Relaxed structures from a DFT study of In on Ga's site at the Ga core of the Lomer edge dislocation in GaP (F-43m)

They can include metastable forms and reference structures, such as a clean host or a free molecule. Learned potentials proposed many of the starting structures, and made any amorphous part.

The defect in the dipole's cell (Ga279InP280, charge +1, net moment 1 μB), relaxed in r2SCAN:
560
Lattice="19.1433 -19.3605 -1.9294 19.1434 19.3605 1.9258 0 0 15.4207" pbc="T T T"
Ga 19.169 -17.3 -0.002
P 17.365 -15.868 -0.003
P 21.183 -15.917 -0.002
Ga 19.656 -11.771 -0.003
Ga 23.492 -11.8 -0.002
Ga 15.91 -11.673 -0.002
Ga 12.147 -11.509 -0.002
P 21.591 -10.386 -0.003
P 25.485 -10.444 0
P 10.207 -10.258 -0.001
P 14.078 -10.264 -0.002
P 17.82 -10.336 -0.003
Ga 8.288 -6.429 0.001
Ga 12.125 -6.428 0.002
Ga 15.876 -6.312 -0.004
Ga 19.597 -6.224 -0.002
Ga 23.45 -6.205 -0.003
Ga 27.379 -6.121 -0.003
Ga 31.323 -6.122 -0.004
P 10.206 -5.184 0.013
P 6.464 -5.022 0
P 13.952 -5.025 -0.002
P 17.66 -4.843 -0.001
P 21.468 -4.825 -0.003
P 25.355 -4.768 -0.003
P 33.348 -4.768 -0.004
P 29.351 -4.653 -0.003
Ga 9 -1.173 0.028
Ga 5.319 -0.784 0.007
Ga 15.12 -0.805 0.022
Ga 1.467 -0.712 0.001
Ga 18.953 -0.713 -0.001
Ga 22.834 -0.669 -0.002
Ga 35.87 -0.669 -0.004
Ga 26.783 -0.575 -0.003
Ga 31.92 -0.575 -0.004
Ga 11.425 -1.2 0.052
P 13.024 0.458 0.094
P 18.788 -18.645 1.925
Ga 17.585 -14.508 1.925
Ga 21.397 -14.55 1.925
P 23.406 -13.198 1.925
P 19.543 -13.138 1.925
P 15.837 -12.997 1.925
Ga 10.207 -8.969 1.926
Ga 14.073 -8.974 1.926
Ga 17.826 -8.997 1.924
Ga 21.6 -8.997 1.925
Ga 25.482 -9.015 1.927
Ga 29.351 -9.025 1.925
P 8.269 -7.714 1.928
P 12.144 -7.713 1.928
P 15.946 -7.626 1.924
P 19.691 -7.591 1.925
P 23.528 -7.607 1.926
P 27.417 -7.558 1.925
Ga 10.197 -3.902 1.939
Ga 6.57 -3.714 1.929
Ga 13.849 -3.724 1.931
Ga 17.478 -3.492 1.931
Ga 21.289 -3.451 1.925
Ga 25.225 -3.37 1.924
Ga 33.479 -3.37 1.924
Ga 29.352 -3.221 1.924
P 8.452 -2.435 1.934
P 4.916 -2.125 1.929
P 15.51 -2.142 1.939
P 19.288 -2.065 1.926
P 23.146 -2.031 1.925
P 35.557 -2.03 1.924
P 27.153 -1.926 1.924
P 31.55 -1.926 1.924
Ga 7.861 1.845 1.932
Ga 3.884 2.018 1.929
Ga 16.533 2.017 1.927
Ga 20.39 2.06 1.925
Ga 24.175 2.118 1.925
Ga 34.527 2.119 1.923
Ga 27.701 2.574 1.924
Ga 31.001 2.574 1.924
P 10.206 2.994 1.926
P 5.989 3.336 1.927
P 14.428 3.337 1.926
P 18.376 3.444 1.926
P 22.193 3.492 1.925
P 25.758 3.77 1.924
P 32.944 3.771 1.924
P 29.351 4.12 1.924
Ga 8.259 7.439 1.935
Ga 12.145 7.424 1.926
Ga 16.07 7.569 1.931
Ga 19.903 7.592 1.926
Ga 23.647 7.687 1.925
Ga 27.411 7.851 1.924
P 10.206 8.89 1.927
P 14.066 8.91 1.926
P 17.97 8.98 1.929
P 21.739 9.026 1.925
P 25.479 9.096 1.925
Ga 19.964 13.14 1.926
Ga 23.684 13.051 1.923
Ga 16.108 13.155 1.926
P 18.091 14.536 1.925
P 21.902 14.523 1.926
P 11.958 -2.464 1.95
Ga 12.568 1.834 1.961
Ga 19.17 -17.3 3.852
P 17.366 -15.867 3.852
P 21.185 -15.917 3.852
Ga 19.658 -11.771 3.852
Ga 23.495 -11.802 3.852
Ga 15.912 -11.675 3.853
Ga 12.147 -11.51 3.853
P 25.491 -10.45 3.852
P 21.594 -10.388 3.852
P 10.207 -10.259 3.853
P 14.08 -10.267 3.852
P 17.821 -10.337 3.852
Ga 8.285 -6.427 3.856
Ga 12.122 -6.423 3.854
Ga 15.877 -6.316 3.854
Ga 19.599 -6.225 3.854
Ga 23.45 -6.203 3.852
Ga 27.38 -6.121 3.852
Ga 31.323 -6.121 3.852
P 10.201 -5.181 3.859
P 6.459 -5.025 3.854
P 13.958 -5.033 3.856
P 17.663 -4.847 3.856
P 21.469 -4.825 3.853
P 25.355 -4.767 3.852
P 33.347 -4.767 3.852
P 29.351 -4.652 3.852
Ga 8.999 -1.182 3.853
Ga 11.419 -1.187 3.855
Ga 5.323 -0.785 3.854
Ga 15.098 -0.79 3.857
Ga 1.468 -0.712 3.854
Ga 18.949 -0.714 3.853
Ga 22.832 -0.669 3.852
Ga 35.871 -0.668 3.851
Ga 26.783 -0.574 3.852
Ga 31.92 -0.574 3.851
P 7.427 0.519 3.853
P 12.993 0.512 3.872
P 3.519 0.67 3.855
P 16.897 0.669 3.853
P 20.771 0.714 3.853
P 24.657 0.786 3.853
P 34.046 0.787 3.851
P 28.231 1.295 3.852
P 30.471 1.295 3.852
Ga 10.207 4.465 3.853
Ga 6.153 4.723 3.854
Ga 14.264 4.723 3.853
Ga 18.162 4.812 3.853
Ga 21.973 4.852 3.852
Ga 25.658 5.091 3.852
Ga 33.043 5.091 3.851
Ga 29.351 5.366 3.851
P 8.246 5.98 3.854
P 12.168 5.977 3.853
P 16.153 6.165 3.854
P 20.016 6.224 3.853
P 23.72 6.364 3.851
P 27.417 6.57 3.852
P 31.284 6.57 3.851
Ga 14.073 10.341 3.854
Ga 17.961 10.368 3.855
Ga 21.734 10.366 3.852
Ga 25.484 10.386 3.853
P 23.613 11.738 3.852
P 12.141 11.803 3.854
P 16.029 11.751 3.854
P 19.87 11.774 3.854
Ga 18.271 15.91 3.853
Ga 22.089 15.88 3.854
P 20.273 17.298 3.853
P 18.789 -18.645 5.78
Ga 21.398 -14.55 5.779
Ga 17.585 -14.508 5.78
P 23.408 -13.2 5.78
P 19.544 -13.138 5.78
P 15.838 -12.996 5.781
Ga 10.206 -8.972 5.78
Ga 14.073 -8.977 5.779
Ga 17.827 -9 5.781
Ga 21.601 -8.998 5.779
Ga 25.483 -9.015 5.777
Ga 29.351 -9.025 5.778
P 8.265 -7.721 5.778
P 12.144 -7.716 5.777
P 15.948 -7.63 5.781
P 19.693 -7.594 5.78
P 23.529 -7.608 5.778
P 27.417 -7.558 5.779
Ga 10.203 -3.891 5.775
Ga 6.571 -3.714 5.779
Ga 13.845 -3.719 5.778
Ga 17.473 -3.487 5.779
Ga 21.288 -3.451 5.78
Ga 25.224 -3.37 5.779
Ga 33.479 -3.37 5.779
Ga 29.352 -3.221 5.779
P 8.452 -2.434 5.773
P 11.961 -2.443 5.771
P 4.918 -2.125 5.781
P 15.502 -2.133 5.779
P 19.286 -2.064 5.78
P 23.144 -2.031 5.78
P 35.558 -2.03 5.779
P 27.153 -1.926 5.78
P 31.55 -1.926 5.779
Ga 7.863 1.844 5.776
Ga 12.553 1.843 5.776
Ga 3.887 2.019 5.78
Ga 16.529 2.018 5.779
Ga 20.388 2.06 5.78
Ga 24.174 2.119 5.78
Ga 34.528 2.119 5.778
Ga 27.701 2.575 5.779
Ga 31.001 2.575 5.779
P 10.207 2.994 5.779
P 5.992 3.336 5.781
P 14.423 3.336 5.78
P 18.373 3.444 5.78
P 22.192 3.493 5.78
P 25.757 3.771 5.78
P 32.944 3.771 5.779
P 29.351 4.121 5.779
Ga 8.268 7.426 5.78
Ga 12.146 7.425 5.78
Ga 16.065 7.56 5.781
Ga 19.901 7.592 5.781
Ga 23.645 7.685 5.779
Ga 27.41 7.85 5.779
P 10.208 8.889 5.781
P 14.067 8.909 5.781
P 17.965 8.975 5.781
P 21.738 9.027 5.78
P 25.476 9.093 5.778
Ga 19.965 13.143 5.781
Ga 23.683 13.051 5.78
Ga 16.108 13.155 5.781
P 18.089 14.536 5.781
P 21.901 14.523 5.781
Ga 19.171 -17.3 7.707
P 17.367 -15.868 7.708
P 21.187 -15.918 7.707
Ga 19.657 -11.771 7.708
Ga 23.492 -11.8 7.705
Ga 15.91 -11.673 7.708
Ga 12.147 -11.51 7.709
P 21.592 -10.387 7.707
P 25.485 -10.444 7.703
P 10.207 -10.258 7.709
P 14.078 -10.265 7.708
P 17.82 -10.337 7.709
Ga 8.282 -6.436 7.702
Ga 12.125 -6.431 7.703
Ga 15.877 -6.316 7.708
Ga 19.599 -6.226 7.706
Ga 23.451 -6.205 7.706
Ga 27.379 -6.122 7.706
Ga 31.323 -6.122 7.707
P 10.2 -5.194 7.686
P 6.463 -5.023 7.707
P 13.954 -5.031 7.703
P 17.662 -4.847 7.704
P 21.469 -4.826 7.707
P 25.355 -4.768 7.707
P 33.348 -4.768 7.707
P 29.351 -4.653 7.707
Ga 8.998 -1.174 7.678
Ga 11.42 -1.18 7.674
Ga 5.323 -0.783 7.703
Ga 15.1 -0.789 7.698
Ga 1.468 -0.711 7.708
Ga 18.948 -0.713 7.707
Ga 22.831 -0.669 7.707
Ga 35.871 -0.668 7.706
Ga 26.782 -0.574 7.707
Ga 31.92 -0.574 7.707
P 7.427 0.522 7.705
P 12.994 0.514 7.685
P 3.521 0.671 7.708
P 16.897 0.671 7.707
P 20.77 0.715 7.708
P 24.657 0.786 7.708
P 34.046 0.787 7.706
P 28.231 1.295 7.707
P 30.471 1.295 7.707
Ga 10.207 4.469 7.701
Ga 6.155 4.72 7.708
Ga 14.261 4.72 7.708
Ga 18.161 4.812 7.708
Ga 21.973 4.852 7.708
Ga 25.658 5.091 7.707
Ga 33.043 5.091 7.707
Ga 29.351 5.366 7.707
P 8.246 5.981 7.707
P 12.167 5.978 7.708
P 16.151 6.163 7.709
P 20.015 6.223 7.708
P 23.72 6.364 7.708
P 27.417 6.57 7.707
P 31.284 6.571 7.707
Ga 14.073 10.341 7.708
Ga 17.961 10.368 7.706
Ga 21.733 10.366 7.708
Ga 25.48 10.381 7.706
P 23.612 11.737 7.708
P 12.141 11.803 7.708
P 16.028 11.751 7.708
P 19.87 11.774 7.707
Ga 18.272 15.91 7.708
Ga 22.09 15.88 7.707
P 20.274 17.299 7.708
P 18.792 -18.646 9.635
Ga 21.394 -14.55 9.634
Ga 17.583 -14.508 9.635
P 23.401 -13.196 9.633
P 19.541 -13.138 9.635
P 15.836 -12.996 9.636
Ga 10.207 -8.971 9.636
Ga 14.071 -8.974 9.636
Ga 17.826 -8.998 9.636
Ga 21.6 -8.998 9.635
Ga 25.483 -9.016 9.634
Ga 29.35 -9.025 9.634
P 8.27 -7.712 9.636
P 12.143 -7.711 9.635
P 15.947 -7.627 9.636
P 19.691 -7.591 9.635
P 23.528 -7.608 9.634
P 27.417 -7.558 9.634
Ga 10.195 -3.943 9.615
Ga 6.559 -3.72 9.639
Ga 13.862 -3.729 9.634
Ga 17.477 -3.495 9.63
Ga 21.287 -3.452 9.635
Ga 25.224 -3.371 9.634
Ga 33.48 -3.371 9.634
Ga 29.352 -3.222 9.634
P 11.938 -2.481 9.574
P 8.471 -2.45 9.594
P 4.92 -2.121 9.633
P 15.507 -2.136 9.622
P 19.284 -2.064 9.635
P 23.144 -2.031 9.635
P 35.56 -2.031 9.634
P 27.152 -1.926 9.634
P 31.551 -1.926 9.634
Ga 7.876 1.846 9.623
Ga 12.552 1.832 9.594
Ga 3.89 2.018 9.634
Ga 16.527 2.018 9.633
Ga 20.388 2.06 9.635
Ga 24.174 2.118 9.635
Ga 34.528 2.119 9.634
Ga 27.701 2.574 9.635
Ga 31.001 2.574 9.634
P 10.206 3.001 9.632
P 5.998 3.332 9.637
P 14.418 3.332 9.638
P 18.372 3.444 9.635
P 22.192 3.492 9.636
P 25.757 3.77 9.635
P 32.945 3.77 9.634
P 29.351 4.121 9.634
Ga 8.26 7.438 9.627
Ga 12.144 7.424 9.636
Ga 16.07 7.569 9.63
Ga 19.902 7.592 9.635
Ga 23.647 7.687 9.636
Ga 27.411 7.851 9.635
P 10.206 8.891 9.635
P 14.066 8.909 9.635
P 17.97 8.98 9.633
P 21.739 9.026 9.635
P 25.478 9.095 9.636
Ga 19.964 13.14 9.635
Ga 23.684 13.051 9.637
Ga 16.108 13.154 9.636
P 18.09 14.536 9.635
P 21.902 14.522 9.634
Ga 11.533 -1.32 11.538
Ga 15.119 -0.813 11.548
P 12.991 0.457 11.472
Ga 10.17 4.499 11.542
Ga 19.165 -17.3 11.564
P 17.363 -15.868 11.563
P 21.175 -15.916 11.562
Ga 19.656 -11.771 11.563
Ga 23.492 -11.801 11.562
Ga 15.91 -11.673 11.563
Ga 12.147 -11.51 11.564
P 21.592 -10.387 11.562
P 25.486 -10.447 11.562
P 10.207 -10.258 11.564
P 14.078 -10.264 11.563
P 17.82 -10.337 11.563
Ga 8.29 -6.43 11.565
Ga 12.124 -6.428 11.563
Ga 15.878 -6.314 11.563
Ga 19.597 -6.224 11.563
Ga 23.45 -6.205 11.562
Ga 27.379 -6.122 11.562
Ga 31.323 -6.122 11.562
P 10.206 -5.177 11.565
P 6.465 -5.023 11.565
P 13.953 -5.026 11.564
P 17.659 -4.842 11.563
P 21.468 -4.825 11.563
P 25.354 -4.768 11.562
P 33.348 -4.768 11.562
P 29.351 -4.653 11.562
Ga 8.891 -1.29 11.564
Ga 5.32 -0.794 11.563
Ga 1.471 -0.713 11.564
Ga 18.948 -0.714 11.563
Ga 22.832 -0.67 11.562
Ga 35.873 -0.669 11.561
Ga 26.783 -0.575 11.562
Ga 31.921 -0.575 11.562
P 7.455 0.521 11.562
P 3.527 0.673 11.564
P 16.895 0.672 11.562
P 20.77 0.714 11.563
P 24.657 0.785 11.563
P 34.047 0.786 11.561
P 28.231 1.294 11.562
P 30.472 1.294 11.562
Ga 6.144 4.724 11.56
Ga 14.276 4.738 11.556
Ga 18.164 4.813 11.562
Ga 21.975 4.852 11.563
Ga 25.659 5.091 11.562
Ga 33.043 5.091 11.562
Ga 29.351 5.366 11.562
P 8.226 6 11.554
P 12.163 5.976 11.565
P 16.161 6.177 11.554
P 20.017 6.224 11.562
P 23.721 6.364 11.563
P 27.418 6.57 11.562
P 31.284 6.57 11.562
Ga 14.073 10.34 11.564
Ga 17.96 10.366 11.563
Ga 21.733 10.365 11.563
Ga 25.485 10.385 11.563
P 23.613 11.737 11.563
P 12.141 11.802 11.564
P 16.029 11.751 11.564
P 19.87 11.773 11.563
Ga 18.273 15.909 11.563
Ga 22.09 15.876 11.562
P 20.277 17.299 11.562
P 18.787 -18.646 13.491
Ga 17.583 -14.508 13.49
Ga 21.393 -14.55 13.491
P 23.4 -13.196 13.491
P 19.54 -13.138 13.49
P 15.836 -12.996 13.491
Ga 10.207 -8.97 13.492
Ga 14.071 -8.974 13.491
Ga 17.826 -8.998 13.49
Ga 21.6 -8.997 13.49
Ga 25.483 -9.016 13.491
Ga 29.35 -9.025 13.491
P 8.27 -7.713 13.493
P 12.143 -7.711 13.492
P 15.947 -7.627 13.49
P 19.69 -7.591 13.49
P 23.528 -7.608 13.49
P 27.417 -7.558 13.49
Ga 10.209 -3.925 13.504
Ga 6.56 -3.719 13.491
Ga 13.858 -3.72 13.489
Ga 17.472 -3.489 13.492
Ga 21.287 -3.452 13.49
Ga 25.224 -3.37 13.49
Ga 33.48 -3.371 13.489
Ga 29.352 -3.222 13.49
P 8.473 -2.447 13.533
P 11.946 -2.447 13.531
P 4.921 -2.12 13.495
P 15.501 -2.126 13.494
P 19.284 -2.063 13.491
P 23.144 -2.031 13.49
P 35.56 -2.031 13.489
P 27.153 -1.926 13.49
P 31.551 -1.926 13.489
Ga 7.818 1.852 13.504
In 12.433 1.876 13.504
Ga 3.873 2.02 13.495
Ga 16.549 2.022 13.494
Ga 20.398 2.06 13.491
Ga 24.178 2.118 13.491
Ga 34.526 2.119 13.489
Ga 27.703 2.574 13.49
Ga 31.001 2.574 13.49
P 10.052 3.079 13.495
P 5.964 3.341 13.49
P 14.499 3.39 13.49
P 18.39 3.445 13.491
P 22.199 3.493 13.491
P 25.76 3.771 13.49
P 32.944 3.771 13.489
P 29.352 4.121 13.49
Ga 8.263 7.435 13.492
Ga 12.143 7.425 13.492
Ga 16.066 7.562 13.491
Ga 19.902 7.591 13.491
Ga 23.647 7.687 13.49
Ga 27.411 7.85 13.49
P 10.206 8.891 13.492
P 14.065 8.908 13.491
P 17.967 8.977 13.491
P 21.739 9.026 13.49
P 25.479 9.095 13.49
Ga 23.683 13.05 13.491
Ga 19.965 13.14 13.491
Ga 16.109 13.154 13.491
P 18.091 14.536 13.491
P 21.903 14.523 13.491
P 7.421 0.52 15.425
P 3.517 0.67 15.421
P 16.904 0.669 15.42
P 20.775 0.714 15.418
P 24.659 0.785 15.418
P 34.045 0.786 15.416
P 28.232 1.294 15.417
P 30.472 1.295 15.417
Ga 10.17 4.499 15.447
Ga 6.143 4.723 15.424
Ga 14.278 4.738 15.427
Ga 18.165 4.812 15.42
Ga 21.976 4.852 15.418
Ga 25.659 5.091 15.417
Ga 33.042 5.091 15.417
Ga 29.351 5.366 15.417
P 8.226 6 15.43
P 12.164 5.976 15.418
P 16.162 6.177 15.427
P 20.018 6.224 15.419
P 23.722 6.365 15.418
P 27.418 6.57 15.418
P 31.284 6.571 15.417
Ga 14.073 10.34 15.419
Ga 17.96 10.366 15.419
Ga 21.733 10.365 15.418
Ga 25.485 10.385 15.418
P 23.613 11.737 15.418
P 12.141 11.802 15.419
P 16.029 11.751 15.419
P 19.87 11.773 15.418
Ga 18.273 15.909 15.419
Ga 22.091 15.877 15.419
P 20.277 17.299 15.418
